Simulation summary

| compound | case | functional | remark | result |
|---|---|---|---|---|
| polar o-Hf0.5Zr0.5O2 co-doped on the cation sublattice with La (12.5%) and Nb (12.5%) | unstressed, one Hf12Zr12La4Nb4O64 special quasi-random structure, single-domain, long axis labelled 1, positive 3 along the polarization relative to the fluorite parent phase | DFT-PBEsol | not checked against measurements; linear only in small strains | piezoelectric constant e33 -4.74 C/m²; piezoelectric constant e31 -4.47 C/m²; piezoelectric constant e32 -2.48 C/m²; piezoelectric constant e15 -0.36 C/m²; piezoelectric constant e24 0.98 C/m² |
| wurtzite GaN with Mg on 25% of the cation sites and Ta on 12.5% of the cation sites | stress-free, one quasi-random Ga30Mg12Ta6N48 cell, single domain | DFT-PBEsol | not checked against measurements | piezoelectric constant e33 1.24 C/m²; piezoelectric constant e31 -0.42 C/m²; piezoelectric constant e15 -0.26 C/m²; piezoelectric constant e31,f of a clamped film -0.92 C/m² |
| o-HfO2 (Pca2₁, polar) with 1.56% of O sites vacant and uncompensated | zero stress, Hf32O63 supercell, single domain, axis 1 ∥ long axis, axis 3 ∥ P (fluorite reference) | DFT (LDA) | not checked against measurements | piezoelectric constant e33 -1.60 C/m²; piezoelectric constant e31 -1.20 C/m²; piezoelectric constant e32 -1.35 C/m²; piezoelectric constant e15 -0.15 C/m²; piezoelectric constant e24 0.71 C/m² |
| wurtzite-type AlN with gadolinium substituted on 33.3% of the cation sites | (0001) film, -3% biaxial strain, one Al32Gd16N48 SQS, single-domain | DFT (r2SCAN) | not checked against measurements | piezoelectric constant e33 0.96 C/m²; piezoelectric constant e31 -0.85 C/m²; piezoelectric constant e15 -0.78 C/m²; piezoelectric constant e31,f of a clamped film -1.27 C/m² |
| polar orthorhombic (Pca21) ZrO2 with N on 3.12% of the anion sites and F on 3.12% of the anion sites | zero stress, Zr32O60N2F2 supercell, single domain, axis 1 ∥ long axis, axis 3 ∥ P (fluorite reference) | hybrid DFT (HSE06) | not checked against measurements | piezoelectric constant e33 -1.13 C/m²; piezoelectric constant e31 -1.87 C/m²; piezoelectric constant e32 -1.65 C/m²; piezoelectric constant e15 -0.33 C/m²; piezoelectric constant e24 0.58 C/m² |
| wurtzite-type Al0.75Sc0.25N with charge-balanced vacancy concentrations of 2.08% on the cation sublattice and 2.08% on the N sublattice | zero stress, one Al35Sc12N47 special quasirandom structure (SQS), single-domain | r²SCAN+rVV10 | - | piezoelectric constant e33 2.47 C/m²; piezoelectric constant e31 -0.63 C/m²; piezoelectric constant e15 -0.22 C/m²; piezoelectric constant e31,f of a clamped film -2.02 C/m² |
| wurtzite Al0.75Sc0.25N with La on 8.33% of the cation sites | stress-free, one quasi-random Al32Sc12La4N48 cell, single domain | DFT (r2SCAN) | not checked against measurements | piezoelectric constant e33 2.20 C/m²; piezoelectric constant e31 -0.62 C/m²; piezoelectric constant e15 -0.42 C/m²; piezoelectric constant e31,f of a clamped film -1.72 C/m² |
| w-GaN with 12.5% Ge and 4.17% compensating vacancies on the cation sublattice | zero stress, one Ga40Ge6N48 special quasirandom structure (SQS), single-domain | hybrid DFT (HSE06) | not checked against measurements | piezoelectric constant e33 0.79 C/m²; piezoelectric constant e31 -0.37 C/m²; piezoelectric constant e15 -0.29 C/m²; piezoelectric constant e31,f of a clamped film -0.56 C/m² |
| wurtzite Al0.67Sc0.33N with La on 12.5% of the cation sites | stress-free, one quasi-random Al26Sc16La6N48 cell, single domain | DFT (r2SCAN) | not checked against measurements | piezoelectric constant e33 2.11 C/m²; piezoelectric constant e31 -0.68 C/m²; piezoelectric constant e15 -0.38 C/m²; piezoelectric constant e31,f of a clamped film -1.86 C/m² |
| polar orthorhombic (Pca21) ZrO2 with Te on 3.12% of the cation sites | unstressed, one Zr31TeO64 special quasi-random structure, single-domain, long axis labelled 1, positive 3 along the polarization relative to the fluorite parent phase | r²SCAN+rVV10 | not checked against measurements | piezoelectric constant e33 -1.42 C/m²; piezoelectric constant e31 -1.63 C/m²; piezoelectric constant e32 -1.71 C/m²; piezoelectric constant e15 -0.25 C/m²; piezoelectric constant e24 0.72 C/m² |
| polar orthorhombic (Pca21) Hf0.5Zr0.5O2 with Ga on 12.5% of the cation sites and compensating vacancies on 3.12% of the O sites | (001) film at 0% biaxial strain, one quasi-random Hf14Zr14Ga4O62 cell, single domain, axis 1 the long one and 3 along the polarization as counted from fluorite | r²SCAN+rVV10 | not checked against measurements | piezoelectric constant e33 -1.28 C/m²; piezoelectric constant e31 -1.39 C/m²; piezoelectric constant e32 -1.50 C/m²; piezoelectric constant e15 -0.16 C/m²; piezoelectric constant e24 0.59 C/m² |
| w-Zn0.67Mg0.33O with 4.17% Zr and 4.17% compensating vacancies on the cation sublattice | zero stress, one Zn28Mg16Zr2O48 special quasirandom structure (SQS), single-domain | DFT (r2SCAN) | not checked against measurements | piezoelectric constant e33 1.59 C/m²; piezoelectric constant e31 -0.47 C/m²; piezoelectric constant e15 -0.36 C/m²; piezoelectric constant e31,f of a clamped film -1.64 C/m² |
| wurtzite-type GaN with scandium substituted on 29.2% of the cation sites | zero stress, one Ga34Sc14N48 special quasirandom structure (SQS), single-domain | DFT-PBEsol | not checked against measurements | piezoelectric constant e33 1.54 C/m²; piezoelectric constant e31 -0.52 C/m²; piezoelectric constant e15 -0.26 C/m²; piezoelectric constant e31,f of a clamped film -1.26 C/m² |
| Zn and Sn co-doped wurtzite AlN (8.33% and 8.33% of cation sites, respectively) | zero stress, one Al40Zn4Sn4N48 special quasirandom structure (SQS), single-domain | DFT (LDA) | not checked against measurements | piezoelectric constant e33 1.68 C/m²; piezoelectric constant e31 -0.69 C/m²; piezoelectric constant e15 -0.40 C/m²; piezoelectric constant e31,f of a clamped film -1.23 C/m² |
| Ga and Y co-doped wurtzite AlN (8.33% and 8.33% of cation sites, respectively) | zero stress, one Al40Ga4Y4N48 special quasirandom structure (SQS), single-domain | hybrid DFT (HSE06) | not checked against measurements | piezoelectric constant e33 1.59 C/m²; piezoelectric constant e31 -0.61 C/m²; piezoelectric constant e15 -0.37 C/m²; piezoelectric constant e31,f of a clamped film -1.15 C/m² |
| Gd- and F-doped o-ZrO2 (Pca2₁), Gd on 6.25% of cation sites and F on 3.12% of anion sites | unstressed, one Zr30Gd2O62F2 special quasi-random structure, single-domain, long axis labelled 1, positive 3 along the polarization relative to the fluorite parent phase | DFT (r2SCAN) | not checked against measurements | piezoelectric constant e33 -1.40 C/m²; piezoelectric constant e31 -1.83 C/m²; piezoelectric constant e32 -1.73 C/m²; piezoelectric constant e15 -0.29 C/m²; piezoelectric constant e24 0.76 C/m² |